First-principles data

hydroxylated m-ZrO2(-111) at a bridging OH coverage of 4.5 nm⁻², N atom (in C7H10NZr; bonded to 2 C and Zr, and to Zr of the surface) of the adsorbed product of the step O-Zr(C5H5)(NMe2)2* → O-Zr(C5H5)(NMeCH2)* + HNMe2 (earlier: ZrCp(NMe2)3 binds at O-H and loses NMe2 as HNMe2), coverage 0.75 per nm² | HSE06 ΔSCF on r2SCAN+rVV10 geometries (remark: not checked against measurements; the product may have lower forms) | core-level N 1s binding-energy shift (relative to N bonded to 2 C and Zr in gaseous ZrCp(NMe2)3, a mean over 3 such atoms) -0.51 eV
Al0.25Ga0.75N capped with SiO2 on its polar surfaces, N atom (bonded to 1 Al at 1.83 Å and 3 Ga at 1.96 to 2.06 Å; 2.8 Å from the defect's centre; 1.2 Å into the Al0.25Ga0.75N from the interface at the metal face (0001) of Al0.25Ga0.75N) at a Ga dangling bond (backed by three N) with added F (charge 0; 0.2 Å into the Al0.25Ga0.75N from the interface at the metal face (0001) of Al0.25Ga0.75N) in a stack | HSE06 ΔSCF (remark: atoms' shifts narrowly missed their lab check; one small model of the interface) | core-level N 1s binding-energy shift (relative to the mean line inside the Al0.25Ga0.75N without the defect) 0.49 eV
Si3N4 on the polar faces of GaN, N atom (bonded to 3 Si at 1.75 to 1.95 Å; 2.4 Å from the defect's centre; 3.6 Å into the amorphous Si3N4 from the interface at the N face (000-1) of GaN) at interstitial H (charge +1; 1.9 Å into the amorphous Si3N4 from the interface at the N face (000-1) of GaN) in a stack | r2SCAN ΔSCF on HSE06 geometries (remark: atoms' shifts narrowly missed their lab check; one small model of the interface) | core-level N 1s binding-energy shift (relative to the same atom without the defect) 0.84 eV
α-cristobalite SiO2(101) with 2.4 OSiMe3 and 2.4 OH per nm², N atom (in a molecule with no bond to the surface; bonded to 2 C) of intact adsorbed 1,2,4-triazole, coverage 0.61 per nm² | PBEsol ΔSCF on r2SCAN+rVV10 geometries (remark: not checked against measurements; one of several forms of this termination) | core-level N 1s binding-energy shift (relative to N bonded to 2 C in gaseous triazole) -1.03 eV
amorphous HfO2 with 6.7 OH per nm², N atom (in C6H19AlN3; bonded to 2 C and Al) of reacted Al(NMe2)3 (turned into C6H19AlN3 (with H from the slab, on Hf and O)), coverage 0.84 per nm² | r2SCAN ΔSCF on r2SCAN+rVV10 geometries (remark: not checked against measurements; one small patch, and a learned potential made the glass; other products may be lower) | core-level N 1s binding-energy shift (relative to N bonded to 2 C and Al in gaseous Al(NMe2)3) -0.23 eV | initial-state part of the N 1s shift (relative to N bonded to 2 C and Al in gaseous Al(NMe2)3) 0.37 eV | final-state (screening) part of the N 1s shift (relative to N bonded to 2 C and Al in gaseous Al(NMe2)3) -0.60 eV
Ge(100)-2×1 surface saturated with H–Ge–Ge–OH dimers, all oriented the same way within a row, N atom (in C6H18N3Ti; bonded to 2 C and Ti; accepting an H bond from O; one of 3 alike) of the adsorbed product of the step O-H* + Ti(NMe2)4 → O-Ti(NMe2)3* + HNMe2, coverage 0.78 per nm² | r2SCAN ΔSCF on r2SCAN+rVV10 geometries (remark: not checked against measurements; the product may have lower forms) | core-level N 1s binding-energy shift (relative to N bonded to 2 C and Ti in gaseous Ti(NMe2)4) -0.37 eV | initial-state part of the N 1s shift (relative to N bonded to 2 C and Ti in gaseous Ti(NMe2)4) 0.73 eV | final-state (screening) part of the N 1s shift (relative to N bonded to 2 C and Ti in gaseous Ti(NMe2)4) -1.10 eV
clean Pt(111) surface, N atom (in H3NSi3; bonded to 3 Si, and to Pt of the surface) of reacted trisilylamine (split into H3NSi3 (on Pt) and 6 × H (on Pt)), coverage 0.94 per nm² | RPBE ΔSCF on r2SCAN+rVV10 geometries (remark: not checked against measurements; other products may be lower) | core-level N 1s binding-energy shift (relative to N bonded to 3 Si in gaseous SiH3(NSi2H6), after adding the adsorbate-free surface's work function) -1.22 eV
gaseous methyl isocyanide (CNMe), N atom (bonded to 2 C), isolated molecule | all-electron r2SCAN ΔSCF on r2SCAN+rVV10 geometries | core-level N 1s binding-energy shift (relative to N bonded to 3 H in gaseous NH3) 1.14 eV
bare AlN (10-10) substrate, surface N atom (bonded to 3 Al, and to Hf of the adsorbate; 0.2 Å above the adsorbate-free surface's top heavy atom) beside adsorbed HfCp(NMe2)3 (with a ligand detached from its metal), coverage 0.59 per nm² | PBEsol ΔSCF on r2SCAN+rVV10 geometries (remark: its lab check passed, but had no case like this; partly dissociated, with a bond stretched by over 18%; at best metastable, as a reacted form is lower) | core-level N 1s binding-energy shift (relative to the substrate's own line) 0.14 eV
Si3N4-on-silicon system with (111) substrate orientation, N atom (bonded to 1 H at 1.01 Å and 2 Si at 1.69 to 1.73 Å; 3.2 Å from the defect's centre; 5.0 Å into the amorphous Si3N4 from the other interface) at an N vacancy (charge 0; spin moment 1 μB; 4.2 Å into the amorphous Si3N4 from the interface) in a stack | HSE06 ΔSCF (remark: atoms' shifts narrowly missed their lab check; one small model of the interface; the mean of any spin-split line; atoms move off their sites) | core-level N 1s binding-energy shift (relative to the mean line inside the amorphous Si3N4 without the defect) 0.04 eV
clean Cu(100) surface, N atom (in C6H18N3Sn; bonded to 2 C and Sn, and to Cu of the surface) of reacted Sn(NMe2)4 (split into C6H18N3Sn (on Cu) and C2H6N (on Cu)), coverage 0.99 per nm² | PBEsol ΔSCF on r2SCAN+rVV10 geometries (remark: not checked against measurements; other products may be lower) | core-level N 1s binding-energy shift (relative to N bonded to 2 C and Sn in gaseous Sn(NMe2)4, after adding the adsorbate-free surface's work function) -0.67 eV
amorphous InGaZnO4 with 6.9 OH per nm², N atom (bonded to 2 C and Zr, and to Ga of the surface; N-C 1.47 to 1.48 Å, N-Zr 2.26 Å, N-surface Ga 2.07 Å) of intact adsorbed ZrCp(NMe2)3, coverage 0.86 per nm² | r2SCAN ΔSCF on r2SCAN+rVV10 geometries (remark: not checked against measurements; one small patch, and a learned potential made the glass; the surface is metastable, as it has a lower form; at best metastable, as a reacted form is lower) | core-level N 1s binding-energy shift (relative to N bonded to 2 C and Zr in gaseous ZrCp(NMe2)3, a mean over 3 such atoms) 1.00 eV | initial-state part of the N 1s shift (relative to N bonded to 2 C and Zr in gaseous ZrCp(NMe2)3, a mean over 3 such atoms) 1.95 eV | final-state (screening) part of the N 1s shift (relative to N bonded to 2 C and Zr in gaseous ZrCp(NMe2)3, a mean over 3 such atoms) -0.95 eV
Si(100)-(2×1), with one F on each dimer atom, N atom (in C8H24N4Zr; bonded to 2 C and Zr, and to Si of the surface; one of 2 alike) of reacted Zr(NMe2)4 (split into C4H12F2N2Zr (with F2 from the slab, with no bond to the surface) and 2 × C2H6N (on Si)), coverage 0.85 per nm² | PBEsol ΔSCF on r2SCAN+rVV10 geometries (remark: not checked against measurements; other products may be lower) | core-level N 1s binding-energy shift (relative to N bonded to 2 C and Zr in gaseous Zr(NMe2)4) 1.51 eV
Al0.25Ga0.75N coherently grown on (0001)-oriented GaN, N atom (bonded to 1 H at 1.00 Å and 3 Ga at 1.95 to 1.96 Å; bonded to the added H; 3.8 Å into the GaN from the interface at the N face (000-1) of GaN) at interstitial H (charge +1; 2.8 Å into the GaN from the interface at the N face (000-1) of GaN) in a stack | HSE06 ΔSCF (remark: atoms' shifts narrowly missed their lab check; one small model of the interface; the alloy is an ordered stand-in) | core-level N 1s binding-energy shift (relative to the same atom without the defect) 1.26 eV
hydroxyl-covered wurtzite-type ZnO(0001) bearing 5.6 bridge-bonded OH groups per square nanometer, N atom (in H3N2; bonded to H and N, and to 2 Zn of the surface) of the adsorbed product of the step OH* + N2H4 → NHNH2* + H2O, coverage 0.92 per nm² | PBEsol ΔSCF on r2SCAN+rVV10 geometries (remark: not checked against measurements; the slab has an unscreened polarization field; the product may have lower forms) | core-level N 1s binding-energy shift (relative to N bonded to 2 H and N in gaseous N2H4) -3.73 eV
bare MgO (100) substrate, N atom (bonded to 2 C and W, and to Mg of the surface; one of 2 alike) of intact adsorbed W(NtBu)2(NMe2)2, coverage 0.57 per nm² | r2SCAN ΔSCF on r2SCAN+rVV10 geometries (remark: not checked against measurements) | core-level N 1s binding-energy shift (relative to N bonded to 2 C and W in gaseous W(NtBu)2(NMe2)2) -0.93 eV | initial-state part of the N 1s shift (relative to N bonded to 2 C and W in gaseous W(NtBu)2(NMe2)2) -0.38 eV | final-state (screening) part of the N 1s shift (relative to N bonded to 2 C and W in gaseous W(NtBu)2(NMe2)2) -0.55 eV
amorphous Al2O3 with 7.2 OH groups/nm², N atom (bonded to 2 C and Zr, and to Al of the surface) of intact adsorbed Zr(NMe2)4, coverage 0.45 per nm² | PBEsol ΔSCF on r2SCAN+rVV10 geometries (remark: not checked against measurements; one small patch, and a learned potential made the glass; the surface is metastable, as it has a lower form; at best metastable, as a reacted form is lower) | core-level N 1s binding-energy shift (relative to N bonded to 2 C and Zr in gaseous Zr(NMe2)4) 0.41 eV
nitrided SiO2 film on the polar 4H-SiC surfaces, N atom (bonded to 3 Si at 1.71 to 1.89 Å; 2.4 Å from the defect's centre; 1.1 Å into the amorphous SiO2 from the interface at the Si face (0001) of 4H-SiC) at interstitial H (charge -1; 2.1 Å into the amorphous SiO2 from the interface at the Si face (0001) of 4H-SiC) in a stack | HSE06 ΔSCF (remark: atoms' shifts narrowly missed their lab check; one small model of the interface) | core-level N 1s binding-energy shift (relative to the same atom without the defect) -1.82 eV
(0001)-oriented β-Si3N4 with surface concentrations of 6.0 × 10¹⁴ NH2/cm² and 6.0 × 10¹⁴ NH/cm², N atom (in Cl3H5HfN3Ti; bonded to H, Ti and Hf) of the adsorbed product of the step Hf-N-H* + TiCl4 → Hf-N-TiCl3* + HCl (earlier: HfCl4 binds at N-H and loses Cl as HCl, then NH3 replaces the grafted group's Cl with NH2, releasing HCl (three times)), coverage 0.67 per nm² | HSE06 ΔSCF on r2SCAN+rVV10 geometries (remark: not checked against measurements; the product may have lower forms) | core-level N 1s binding-energy shift (relative to N bonded to 3 H in gaseous NH3) -5.45 eV
bare W(110), N atom (bonded to 2 C and Ta; one of 2 alike) of intact adsorbed Ta(NMe2)5, coverage 0.88 per nm² | PBEsol ΔSCF on r2SCAN+rVV10 geometries (remark: not checked against measurements; partly dissociated, with a bond stretched by over 18%; at best metastable, as a reacted form is lower; the hole is probably overscreened in this small cell; a charge-transfer final state, so the main line may lie higher) | core-level N 1s binding-energy shift (relative to N bonded to 2 C and Ta in gaseous Ta(NMe2)5, a mean over 5 such atoms, after adding the adsorbate-free surface's work function) 0.06 eV
Si2N2O-on-silicon system with (001) substrate orientation, N atom (bonded to 1 H at 1.03 Å and 3 Si at 1.83 to 1.93 Å; 4.6 Å from the defect's centre; 4.7 Å into the amorphous Si2N2O from the other interface) at an O vacancy (charge +2; 2.8 Å into the amorphous Si2N2O from the interface) in a stack | r2SCAN ΔSCF on HSE06 geometries (remark: atoms' shifts narrowly missed their lab check; one small model of the interface) | core-level N 1s binding-energy shift (relative to the mean line inside the amorphous Si2N2O without the defect) 3.07 eV
wurtzite gallium nitride [P6_3mc], substitutional Re impurity at the Ga site (ReGa), charge 0, atom: N with 3 Ga at 1.94 to 1.95 Å and 1 Re at 2.00 Å, 2.0 Å from the defect | HSE06 ΔSCF on r2SCAN geometries (remark: such values missed their lab check) | core-level N 1s binding-energy shift (relative to the perfect crystal) 0.00 eV
OH-terminated anatase TiO2(001) (4.7 terminal OH nm⁻²), N atom (in C6H18N3Zr; bonded to 2 C and Zr) of the adsorbed product of the step O-H* + Zr(NMe2)4 → O-Zr(NMe2)3* + HNMe2, coverage 0.78 per nm² | PBEsol ΔSCF on r2SCAN+rVV10 geometries (remark: not checked against measurements; the real surface's full reconstruction is left out; the product may have lower forms) | core-level N 1s binding-energy shift (relative to N bonded to 2 C and Zr in gaseous Zr(NMe2)4) 0.16 eV
clean Mo(110) surface, N atom (bonded to 2 C and Ta, and to Mo of the surface; one of 3 alike) of intact adsorbed Ta(NMe2)5, coverage 0.89 per nm² | PBEsol ΔSCF on r2SCAN+rVV10 geometries (remark: not checked against measurements; partly dissociated, with a bond stretched by over 18%; at best metastable, as a reacted form is lower) | core-level N 1s binding-energy shift (relative to N bonded to 2 C and Ta in gaseous Ta(NMe2)5, a mean over 5 such atoms, after adding the adsorbate-free surface's work function) 0.39 eV